Calculated properties

When La6SiBi2Te3 (C2/m) is calculated with r2SCAN+rVV10, the states at the Fermi level is 0.39 per eV per atom. When ZnAuPtPd (F-43m) is calculated with r²SCAN, the states at the Fermi level is 0.28 per eV per atom. When Ca3Co4P4 (I-43m) is calculated with r²SCAN, the states at the Fermi level is 0.29 per eV per atom. We ran r²SCAN on CaScB12 (P4/mmm) and found that its states at the Fermi level is 0.097 per eV per atom. When Ir2ZnSn2 (Immm) is calculated with r²SCAN, the states at the Fermi level is 0.38 per eV per atom. When ZnRhRuHf (Pmmm) is calculated with r²SCAN, the states at the Fermi level is 0.45 per eV per atom. When Zn4Y3Sr (P4/mmm) is calculated with r²SCAN, the states at the Fermi level is 0.75 per eV per atom. When nickel trialuminide (NiAl3) (P42/n) is calculated with r²SCAN, the states at the Fermi level is 0.35 per eV per atom.